Simulation summary

transition-state theory on rev-vdW-DF2//r²SCAN+rVV10 (no better than guessing on published processes) gives the initial uptake of (tert-butylimido)tris(dimethylamido)tantalum with no inhibitor on bare Cu(111) as against amorphous SiO2 with 4.1 × 10¹⁴ OH/cm² (precursor at 10 Pa) (remark: this method missed its lab check on sticking probabilities; first steps on ideal surfaces, not a film's selectivity; one patch of a glass that a learned potential made; the slab has a lower form; this approach missed its lab check on selectivity; uptake on Cu(111) may be too high) a log10 of the relative uptake rate on Cu(111) versus SiO2 at 350 °C of -4.4.